Simulation summary

monoclinic LiSO<sub>3</sub>F (lithium fluorosulfate) in C2/m, No. 12, (001) plane strained biaxially by +1.5%, remaining dimensions unchanged by HSE06+D3(BJ) -> computed energy band gap 8.11 eV